compound & system & theory & remark & Bader charge on Zn at the site of attack [e] & q$_{Bader}$(leaving O) [e] & AIM charge on the chlorine atom from the reactant molecule [e] & atoms-in-molecules (AIM) net charge of the transferred hydrogen [e] \\
\hline
Zn$_2$SiO$_4$ in the amorphous state & reaction Zn-O + HCl → Zn-Cl + H-O of one molecule with one Zn-O bond, at one Zn–O bond of 2.04 Å, chosen for a low-energy transition state, attacked Zn 5-coordinate in O, leaving O bonded to 1 Si and 2 Zn at 104° and 125° to the bond, post-reaction structure & r2SCAN+rVV10 & a learned potential made the glass; other bonds change too; the molecule falls apart with no barrier & 1.35 & -1.44 & -0.64 & 0.62 \\